First-principles data

Task: estimate the B3LYP result for Ge7Si (P-4m2) (-1.6% biaxial strain in the (001) plane) (remark: doubtful: the k-mesh, or the interpolation on it, may be too coarse).
Answer: computed band gap 1.35 eV

Task: estimate the DSH result for Sc2VAsO8 (I-4) (+2% uniaxial strain along [001], other dimensions held).
Answer: computed band gap 5.38 eV

Q: What does LDA give for C14H10 (P2_1) (4 GPa)?
A: The computed band gap is 2.44 eV.

Q: What does r²SCAN give for Ga9In3N2 (P-3m1)?
A: The computed band gap is 0.00 eV.